DFT-r2SCAN predicts that BaLaZr$_{3}$Os$_{2}$SnS (space group P4/nmm, No. 129) has a shear modulus of 44 GPa and a Young's modulus of 112 GPa.

r2SCAN+rVV10 gives AlTe (aluminum monotelluride) (space group C2/m, No. 12) a shear modulus of 12 GPa and a Young's modulus of 30 GPa.

DFT-r2SCAN predicts that Cd$_{3}$Al$_{7}$B$_{12}$ (space group P$\bar{6}$m2, No. 187) has a shear modulus of 62 GPa and a Young's modulus of 157 GPa.

r2SCAN+rVV10 gives Sr3Cr4P4 (space group I4/mmm) a shear modulus of 27 GPa and a Young's modulus of 67 GPa.

DFT-r2SCAN gives Pt$_{4}$Zn$_{11}$Al (space group P$\bar{4}$2m, No. 111) a shear modulus of 59 GPa and a Young's modulus of 157 GPa.

DFT-r2SCAN predicts that NaAlC (space group P4/nmm, No. 129) has a shear modulus of 55 GPa and a Young's modulus of 134 GPa.

DFT-r2SCAN gives ZnF$_{2}$·H$_{2}$O (space group Cmcm, No. 63) a shear modulus of 30 GPa and a Young's modulus of 79 GPa.

DFT-r2SCAN predicts that Ca2MnZr3O9 (space group P-3) has a shear modulus of 55 GPa and a Young's modulus of 147 GPa.

r2SCAN+rVV10 gives LiInSeS (space group P$\bar{3}$m1, No. 164) a shear modulus of 15 GPa and a Young's modulus of 39 GPa.

DFT-r2SCAN gives Ni9Pt (space group P4/m) a shear modulus of 101 GPa and a Young's modulus of 264 GPa.

r2SCAN+rVV10 gives Rb$_{2}$Cu$_{2}$ZrTe$_{4}$ (space group C222, No. 21) a shear modulus of 16 GPa and a Young's modulus of 41 GPa.

DFT-r2SCAN predicts that Pt$_{4}$AgAu (space group P3m1, No. 156) has a shear modulus of 51 GPa and a Young's modulus of 143 GPa.